Simulation summary

A thin (100)-oriented layer of Ag₄Al₃ (about 11 Å thick ({211} on the underlying cubic axes), with Li for the outermost Ag) was studied in LDA, where its work function equals 2.77 eV.

Within HSE06, the (001) face of PdCu₂ (I4/mmm) (13.4 Å film) is found to have a work function of 4.27 eV.

The (11-20) surface of EuCdPb (P63mc) (7.5 Å film) was studied in r2SCAN, where its work function equals 3.79 eV.

Within HSE06, the (10-10) surface of Y3PtPd2In3 (P-62m) (6.6 Å film) is found to have a work function of 3.09 eV.

Within r2SCAN+SOC, the (010) face of Sc₂Ru₃Al (Cmmm) (13.1 Å film) is found to have a work function of 4.21 eV.

Within LDA, the (100) face of Sr₂Pd₂Ga (Immm) (6.5 Å film) is found to have a work function of 2.49 eV.

The (001) face of PdNi₂B (Cmcm) (13.3 Å film) was studied in optB88-vdW, where its work function equals 4.06 eV.

Within r2SCAN+SOC, the (010) face of ScHfGe₄ (Amm2) (7.6 Å film) is found to have a work function of 4.50 eV.

Within HSE06, the (101̄0) face of Ta₄Nb₅ (P3̄m1) (4.0 Å film) is found to have a work function of 3.90 eV.

Within PBEsol, the (001) face of MgHfSb (P4/nmm) (7.3 Å film) is found to have a work function of 3.80 eV.

Within r2SCAN, a 2D sheet of Ta₂WMo₂S₁₀ (Cm) (1 layer) is found to have a work function of 5.97 eV.

Within HSE06, the (110) surface of In8Se (I4/mmm) (16.0 Å film) (remark: doubtful) is found to have a work function of 3.67 eV.

Within HISS, the (110) face of Hf₅Rh₄Cu (P4/mmm) (6.9 Å film) is found to have a work function of 4.18 eV.

The (100) face of HfTi₂Al₂ (P4/mbm) (11.1 Å film) was studied in r2SCAN+SOC, where its work function equals 3.92 eV.

Within r2SCAN, the (110) face of Rh₃Co₇ (Amm2) (3.9 Å film) is found to have a work function of 4.47 eV.

The (100) face of HfNi₂B₂ (I4/mmm) (10.2 Å film) was studied in HSE06, where its work function equals 4.34 eV.